Computed values

Ti4ScN5 in Immm was studied in linear response in r2SCAN, where its total EPC strength equals 0.68. Ru2LiSi in Fm-3m was studied in linear response in PBEsol, where its total EPC strength equals 0.695. Within linear response in r2SCAN, Ti3C2N in Immm is found to have a total EPC strength of 0.38. Rh5B2 in C2/c was studied in linear response in r2SCAN, where its total EPC strength equals 0.61. Cu6CaGe2 in P4/mmm was studied in linear response in r2SCAN, where its total EPC strength equals 0.30. Within linear response in r2SCAN, La4P3Br in Cmmm is found to have a total EPC strength of 0.25. In3S4 in Fd-3m was studied in linear response in r2SCAN, where its total EPC strength equals 1.47. Within linear response in r2SCAN, Y3S4 in Cmmm is found to have a total EPC strength of 0.25.